Calculated properties

Compound & Symmetry & System & Theory & Calculated Eg^dir [eV] \\
\hline
S & P21/c & -3.6% uniaxial strain along [001] & mBJ & 3.331 \\